Calculated properties

CaCu2Ga3 (P6/mmm), Au substituting for Cu, 1 in 12 by HSE06 → density of states within about 0.4 eV of the Fermi level 0.215 states/eV per atom
hP16-WB3 (P63/mmc), neutral B vacancy, 48-atom cell by PBEsol → density of states within about 0.4 eV of the Fermi level 0.137 states/eV per atom
Mg2Ti3AlS8 (R-3m), neutral Ti vacancy, supercell size: 28 atoms by PBEsol → density of states within about 0.4 eV of the Fermi level 0.386 states/eV per atom, net spin moment of the cell 0.000 μB, largest spin moment on one atom 0.000 μB
VRh3 (P6_3/mmc), neutral Rh vacancy, supercell size: 24 atoms by HSE06 → density of states within about 0.4 eV of the Fermi level 0.577 states/eV per atom
ScHfZr6 (P-6m2) by PBEsol → density of states within about 0.4 eV of the Fermi level 0.979 states/eV per atom
MgScZn3 (P2_1/m), neutral Zn vacancy (9-fold site), supercell size: 40 atoms by r2SCAN+D3(BJ) → density of states within about 0.4 eV of the Fermi level 0.484 states/eV per atom
Sr3Al2Sn4 (C2/m) by r2SCAN → density of states within about 0.4 eV of the Fermi level 0.155 states/eV per atom
CaLaCo4 (F-43m) by optB88-vdW → density of states within about 0.4 eV of the Fermi level 1.386 states/eV per atom, spin polarisation near the Fermi level -51.89 %, largest spin moment on one atom 0.979 μB
RuNiAl12 (Amm2), neutral antisite Ru on the Al sublattice (next to 10 Al and 1 Ru), supercell size: 42 atoms by r2SCAN → density of states within about 0.4 eV of the Fermi level 0.343 states/eV per atom
Rh4NiSi2 (R-3m), neutral Rh vacancy (5-fold site), supercell size: 28 atoms by r2SCAN → density of states within about 0.4 eV of the Fermi level 0.718 states/eV per atom
RuAgO3 (Pmmm) by SCAN+rVV10 → density of states within about 0.4 eV of the Fermi level 0.535 states/eV per atom
PtCu3Al4 (Im-3m) by HSE06 → density of states within about 0.4 eV of the Fermi level 0.174 states/eV per atom
CaPd2Zn2 (P4/mbm), Ag incorporated on the Pd sublattice, substitution level 1/12 by r2SCAN → density of states within about 0.4 eV of the Fermi level 0.335 states/eV per atom
A15 Mo3Al (Pm-3n), Ga incorporated on the Mo sublattice, substitution level 1/24 by HSEsol → density of states within about 0.4 eV of the Fermi level 0.369 states/eV per atom
CaRhSiN (P4/nmm), neutral N-on-Si antisite, 32-atom cell by r2SCAN → density of states within about 0.4 eV of the Fermi level 0.164 states/eV per atom
Y6FeTe2 (P-62m) by HSE06 → density of states within about 0.4 eV of the Fermi level 0.637 states/eV per atom, spin polarisation near the Fermi level 13.17 %, largest spin moment on one atom 2.949 μB